DFT results

Formula	Space group	System	Method	Result
Hf3InC2	P63/mmc	-	r²SCAN	E$_{surf}$ for the lowest-energy termination of the most easily formed face in the C-rich limit 0.89 J/m²; C-rich-limit work function ϕ of the energetically favoured termination of the easiest-to-form face 4.22 eV
AlTa$_3$C$_2$ MAX phase	-	-	r²SCAN	E$_{surf}$ for the lowest-energy termination of the most easily formed face in the C-rich limit 2.28 J/m²; C-rich-limit work function ϕ of the energetically favoured termination of the easiest-to-form face 3.87 eV
Zr$_5$HfC$_5$	Cm, monoclinic	rich: C	r²SCAN	E$_{surf}$ for the lowest-energy termination of the most easily formed face in the C-rich limit 2.44 J/m²
PtTi$_3$C	Cmcm, orthorhombic	rich: C	r²SCAN	E$_{surf}$ for the lowest-energy termination of the most easily formed face in the C-rich limit 2.10 J/m²; C-rich-limit work function ϕ of the energetically favoured termination of the easiest-to-form face 3.99 eV
TiHfC$_2$	R$\bar{3}$m, rhombohedral	-	r²SCAN	E$_{surf}$ for the lowest-energy termination of the most easily formed face in the C-rich limit 1.78 J/m²; C-rich-limit work function ϕ of the energetically favoured termination of the easiest-to-form face 4.30 eV
AlV$_4$GeC$_2$	P$\bar{6}$m2, hexagonal	rich: C	GGA-PBEsol	E$_{surf}$ for the lowest-energy termination of the most easily formed face in the C-rich limit 1.35 J/m²; C-rich-limit work function ϕ of the energetically favoured termination of the easiest-to-form face 5.38 eV
diniobium carbide	P$\bar{3}$m1, trigonal	-	r²SCAN	E$_{surf}$ for the lowest-energy termination of the most easily formed face in the C-rich limit 2.62 J/m²; C-rich-limit work function ϕ of the energetically favoured termination of the easiest-to-form face 4.62 eV
AlNb$_4$GeC$_2$	P$\bar{6}$m2, hexagonal	rich: C	r²SCAN	E$_{surf}$ for the lowest-energy termination of the most easily formed face in the C-rich limit 1.64 J/m²; C-rich-limit work function ϕ of the energetically favoured termination of the easiest-to-form face 5.59 eV
Hf$_8$C$_5$	R$\bar{3}$m, rhombohedral	-	r²SCAN	E$_{surf}$ for the lowest-energy termination of the most easily formed face in the C-rich limit 1.99 J/m²; C-rich-limit work function ϕ of the energetically favoured termination of the easiest-to-form face 3.67 eV
AlHf$_3$C$_2$ MAX phase	P6$_3$/mmc, hexagonal	-	r²SCAN	E$_{surf}$ for the lowest-energy termination of the most easily formed face in the C-rich limit 1.97 J/m²; C-rich-limit work function ϕ of the energetically favoured termination of the easiest-to-form face 4.28 eV
HfNb3C	Pnma	-	r²SCAN	E$_{surf}$ for the lowest-energy termination of the most easily formed face in the C-rich limit 2.18 J/m²; C-rich-limit work function ϕ of the energetically favoured termination of the easiest-to-form face 4.05 eV
Ta$_2$Zr$_2$C$_3$	R$\bar{3}$m, rhombohedral	rich: C	r²SCAN	E$_{surf}$ for the lowest-energy termination of the most easily formed face in the C-rich limit 2.02 J/m²; C-rich-limit work function ϕ of the energetically favoured termination of the easiest-to-form face 3.98 eV